Calculated properties

We ran rev-vdW-DF2//r²SCAN+rVV10 on the reaction Cl* + PH2(tBu) → PH(tBu)* + HCl (PH2(tBu) = (tert-butyl)phosphine) on Cl-capped silicon (100)-(2×1) surface, one Cl on each atom of the dimers (1.18 nm² surface unit cell) (remark: r2SCAN+rVV10 missed its lab check on barriers; a higher saddle may lie on the way; the saddle may be that of another motion) and found that its activation barrier (from the adsorbed state) is 1.08 eV and its transition-state energy (relative to the separated reactants) is 0.81 eV.
We ran r2SCAN meta-GGA on Be on Zn's site at the I2 stacking fault on (0001) in ZnO [P63mc] (charge 0) and found that its Bader charge of Be (on the site nearest the fault plane) is 1.77 e, its distance from Be to its nearest atom (on the site nearest the fault plane) is 1.697 Å, its Bader charge of Be (far from the fault) is 1.77 e, its distance from Be to its nearest atom (far from the fault) is 1.693 Å and its relaxation volume (far from the fault) is -12.3 Å³.
We ran r²SCAN on r²SCAN+rVV10 geometries on a Cl atom (in BCl2; bonded to B, and to Mo of the surface) of the adsorbed product of the step BCl3 → BCl2* + Cl* on bare (110)-oriented molybdenum surface (areal coverage of 0.89 per square nanometer) (remark: the product may have lower forms) and found that its Bader charge of Cl (ground state) is -0.70 e, its Bader charge of Cl (with the core hole, counting its charge) is -0.10 e and its adsorbate's gain of Bader electrons with the core hole (which overstates the charge transfer) is 0.70.
When Cl substituting for Si at the coincidence interface of tetragonal MoSi2(110) with Ti(0001) (substituting on the most compressed Si site, one solute atom per 0.71 nm², matched at 4:9 surface cells, rotated by 0.1°, Ti strained by 2.8% and 2.5%) is calculated with r2SCAN meta-GGA (remark: not checked against measurements; an idealized interface, with no sites tried inside the Ti; a lower structure may exist; a lower, rearranged form isn't counted), the segregation energy from a substitutional site in bulk MoSi2 (negative if bound) is -1.98 eV.
We ran scalar-relativistic ωB97M-V on the Zn–Kr pair (neutral atoms, isolated) (lowest-energy state found, zero impact parameter, as a function of c.m. collision energy) (remark: not checked against measurements) and found that its distance of closest approach (at 1000 eV) is 0.596 Å and its distance of closest approach (at 3000 eV) is 0.414 Å.
When an In atom (neighbours O at 2.05, 2.07, 2.11 and 2.20 Å; H at 2.07 Å; nearest metal Zn at 3.05 Å; 2.07 Å from the defect) at interstitial H (charge 0; as H on metal; nearest metals Zn at 1.7 Å, In at 2.1 Å, In at 2.4 Å, In at 3.0 Å and In at 3.3 Å) in amorphous InZnO_x (In/Zn = 1/1) is calculated with HSE06 on r²SCAN geometries (remark: a learned potential made the glass; the structure isn't a minimum in HSE06; this method's Ga and In couplings were 30 to 70% too small in two measured radicals; the isotropic part lacks core polarization; this form is never the stable one in HSE06), the isotropic ¹¹⁵In hyperfine coupling is -192 MHz, the principal ¹¹⁵In hyperfine value (smallest in size) is -170 MHz, the principal ¹¹⁵In hyperfine value (middle in size) is -201 MHz and the principal ¹¹⁵In hyperfine value (largest in size) is -204 MHz.
When an isolated pair of neutral Mo and Bi atoms (lowest electronic state found, classical scattering by the repulsive part of the potential, by centre-of-mass energy) is calculated with scalar-relativistic ωB97M-V (remark: not checked against measurements), the momentum-transfer cross section (at 100 eV) is 5.90 Å², the momentum-transfer cross section (at 300 eV) is 3.74 Å², the momentum-transfer cross section (at 1000 eV) is 2.12 Å² and the momentum-transfer cross section (at 3000 eV) is 1.18 Å².
We ran PBE0-D3(BJ)/SMD//B3LYP-D4 on the aqueous cleavage of the Si-Si bond of SiH-Si across the dimer of a nine-atom cage cut from Si(100) and capped with H (a cluster model of silicon) by HF (1 M etchant, +3 explicit H2O, direct reaction, no adduct formed) (remark: this method missed its lab check; in ωB97M-V/SMD it lies below a neighboring minimum, so is no barrier from that side) and found that its Gibbs energy of the second transition state relative to the separated reactants (H transfer, 25 °C) is 90.2 kJ/mol.
We ran scalar-relativistic r²SCAN on an isolated pair of neutral V and Tc atoms (lowest electronic state found, spin-unrestricted) and found that its net number of unpaired spins (1.6 Å apart) is 0.00.
When adsorbed CH<sub>3</sub>CH<sub>2</sub>CH<sub>2</sub>CH<sub>3</sub> on Al-terminated RuAl(100) is calculated with rev-vdW-DF2, the zero-point energy change on adsorption is -0.01 eV, the net Bader charge on the adsorbate is -0.10 e, the work function change on adsorption (one adsorbate per 1.07 nm²) is -0.18 eV and the highest harmonic wavenumber of the adsorbate is 2999 cm-1.
We ran r²SCAN+rVV10 on the reaction Mo(NtBu)2(NMe2)2 → Mo(NtBu)2(NMe2)* + NMe2* (Mo(NtBu)2(NMe2)2 = bis(tert-butylimido)bis(dimethylamido)molybdenum) at a full inhibitor layer of butylphosphonic acid (bound by BuPO3H2 → PC4H10O3* + ½ H2; 5.6 per nm²), less one molecule per cell, on clean TiN (100) facet (1.78 nm² surface unit cell) (remark: not checked against measurements; from a constrained structure, not a true saddle) and found that its transition-state energy (relative to the separated reactants) is 6.08 eV, its activation barrier (from the adsorbed state) is 6.79 eV and its shift of the transition-state energy by the inhibitor (inhibited less uninhibited surface, each at its best site) is 9.10 eV.
We ran ωB97M-V//r²SCAN+rVV10 on Zr(NMe2)4 adsorbed on hydroxylated monoclinic HfO2(-111), with 2.3 terminal OH and 2.3 bridging OH per nm² (0.76 intact molecules per nm²) (remark: not checked against measurements; at best metastable, as a reacted form is lower in r2SCAN+rVV10) and found that its adsorption energy (negative if bound) is -3.41 eV.